TaLiNa₂S₄ (P4̄2m), +2% [100] uniaxial strain by PBEsol → strain energy 1.059 meV/atom, uniaxial tensile stress (negative in compression) 0.468 GPa
antifluorite Li2Te (Fm-3m), -1.5% biaxial strain in the (001) plane, other dimensions held by PBEsol → strain energy 2.092 meV/atom, mean biaxial stress (tension positive) -1.032 GPa
B1 aluminum nitride, (001)-plane biaxial strain: -1.2% by MEAM (force field) → strain energy 4.302 meV/atom, mean biaxial stress (tension positive) -6.914 GPa
SnPbSSe (R3̄m), (0001)-plane biaxial strain: -1% by HSE06 → strain energy 1.714 meV/atom, mean biaxial stress (tension positive) -0.989 GPa